DFT results

According to HSE06, a substitutional antimony impurity neighboring the silicon self-interstitial (Sb_Si–Si_i) in diamond cubic Si (charge 0, spin 1/2, about Cs symmetry, nucleus: Si with 4 Si at 2.30 to 2.36 Å, 3.69 Å from the atom with the most spin, mean of 2 alike) (remark: the isotropic part lacks core polarization) has an isotropic hyperfine constant a(²⁹Si) of -34.6 MHz and a ²⁹Si anisotropic hyperfine parameter b (with A∥ = a + 2b) of -2.03 MHz.

According to PBEsol on HSE06 geometries, titanium at an interstitial site (Ti_i) in 4H-SiC in P63mc, hexagonal (4H polytype, charge +3, spin 1/2, about Cs symmetry, nucleus: Si with 4 C at 1.77 to 2.04 Å and 1 Ti at 2.31 Å, 2.31 Å from the atom with the most spin, mean of 2 alike) (remark: a mean over unlike nuclei or directions; the isotropic part lacks core polarization) has an isotropic hyperfine constant a(²⁹Si) of 3.07 MHz and a ²⁹Si anisotropic hyperfine parameter b (with A∥ = a + 2b) of -1.35 MHz.

At the r2SCAN on HSE06 geometries level, a copper atom occupying a silicon lattice site (Cu_Si) in Si2N2O in Cmc21, orthorhombic (charge 0, spin 3/2, about C1 symmetry, nucleus: Si with 1 O at 1.61 Å and 3 N at 1.71 to 1.77 Å, 3.16 Å from the atom with the most spin) (remark: the isotropic part lacks core polarization) shows an isotropic hyperfine constant a(²⁹Si) of 6.09 MHz and a ²⁹Si anisotropic hyperfine parameter b (with A∥ = a + 2b) of -0.46 MHz.

At the HSE06 level, Al on Si's site next to interstitial O in β-Si3N4 in P63/m (charge 0, spin 1/2, about C1 symmetry, nucleus: Si with 4 N at 1.70 to 1.78 Å, 2.43 Å from the atom with the most spin) (remark: the isotropic part lacks core polarization) shows an isotropic hyperfine constant a(²⁹Si) of 2.72 MHz and a ²⁹Si anisotropic hyperfine parameter b (with A∥ = a + 2b) of -0.61 MHz.